Simulation summary

- ThBrCl in P2₁/m, nanosheet, 1 layer: rev-vdW-DF2 E_vac − E_F 4.8 eV